CNNbW in No. 31 by DFT (LDA) → mean atomic volume 10.3 Å^3/atom